{"formula": "gaseous Mg(NH2)⁺", "case": "singlet, cation of: amidomagnesium", "xc": "ωB97X-D3(BJ)", "d(Mg–N) [Å]": 1.827}